Computed values

CdSn3O4, Al substituting for Sn (site 1 of 2) in a sheet, 8.33% Al by PBEsol → vertical height h between the lowest and highest atoms 3.456 Å, average of the 4 shortest interatomic distances from the doping site 1.794 Å, relative change in area per atom -5.387 %
orthorhombic Sn2Rb2Cl5Br [Cmmm, orthorhombic] by SCAN (remark: doubtful: it includes the strain energy of another functional's geometry) → ΔHf -1.53 eV atom⁻¹
cubic Si5Ge3 [P-43m, cubic] by PBE (remark: doubtful) → ΔE_mix vs. Fd-3m Ge and Fd-3m Si 25.75 meV/atom
monoclinic PtSSe [P21/m, monoclinic], neutral vacant selenium site (Va(Se)), 24-atom cell by PBE+D3(BJ) → average outward displacement of the defect's nearest neighbors -0.025 Å, largest atomic shift in the host crystal 0.057 Å
orthorhombic Ba2TeS5 [Cmm2, orthorhombic] by PBEsol → B0 41 GPa
rhombohedral Ga2In3P3As2 [R3m, rhombohedral] by PBE+D3(BJ) (remark: doubtful: it includes the strain energy of another functional's geometry) → ΔHf -0.21 eV atom⁻¹
rhombohedral HfTiCN(11-20) surface [R3m, rhombohedral], 9.4 Å film by PBEsol → workfunction 3.38 eV
tetragonal Al4Cu [I4/mmm, tetragonal], nickel at the copper position (Ni(Cu)), 1 in 5 by PBE → DOS within ~0.4 eV of EF 0.329 states/eV per atom
orthorhombic LaTe3 [Cmcm, orthorhombic], two-dimensional (2D) nanosheet, 1 layer by MACE-MPA-0 (machine-learned potential) (remark: doubtful: it includes the strain energy of another functional's geometry) → ΔHf -1.12 eV atom⁻¹
sinoite (Si2N2O) by HSE06@PBE → calculated energy band gap 6.60 eV
Fe2BaAs2, thin film exposing the (101) face, about 8 Å thick, with Bi for the outermost As by PBE (remark: doubtful: the cells may be in different spin or electronic states, so their differences needn't come from the stated change) → mean nearest-neighbour distance 2.616 Å, vertical height h between the lowest and highest atoms 6.848 Å, distance from a substituted site to the nearest host atom in the film 2.670 Å
monoclinic ZrO2 [P21/c], neutral Zr vacancy, 24-atom cell, Zr-rich by PBE → E_f 16.21 eV
SnS [Pnma], (010) surface, 8.0 Å film by SCAN → surface energy σ 0.48 J/m2
rhombohedral In2CTe [R3m, rhombohedral], bismuth at the tellurium position (Bi(Te)), 1 in 7 by PET-MAD-S 1.6 (machine-learned potential) → energy of substitution 1.43 eV
orthorhombic In2SiGeO7 [Imma, orthorhombic] by PBE → B0 206 GPa
cubic MoC [F-43m, cubic] by PBEsol → ΔHf 0.46 eV atom⁻¹; vs experiment: MoC (phase not stated): formation enthalpy -28.5 kJ/mol (298.15 K)
Fe2CoCu [Pmmm] by PBE → average volume per atom 11.7 Å³ per atom
trigonal SnO2(0001) surface [P3121, trigonal], 12.5 Å film by PBE → surface energy σ 0.52 J/m2
La3AlC [Pm-3m], Sb substituting for Al, 1 in 8 by revPBE+D3(BJ) → DOS within ~0.4 eV of EF 0.657 states/eV per atom
monoclinic SnSiO4 [P21, monoclinic] by PBEsol → calculated largest spacing between adjacent energy levels near the Fermi level 2.424 eV, calculated energy gap between occupied and unoccupied states 2.424 eV
α-cristobalite AlPO4 by MACE-MPA-0 (machine-learned potential) → ΔHf -2.84 eV atom⁻¹; vs experiment: AlPO4 (phase not stated): formation enthalpy -1733.8 kJ/mol (single crystal, 298 K)
monoclinic Al5As2PSb2 [C2, monoclinic] by PBE → ΔHf -0.36 eV atom⁻¹
chalcopyrite AlAgSe2(110) surface, 4.2 Å film by LDA → surface energy σ 0.44 J/m2
PtPdZn2 [Cmcm], (110) surface, 10.4 Å film by PBE (remark: doubtful: it includes the strain energy of another functional's geometry) → surface energy σ 1.45 J/m2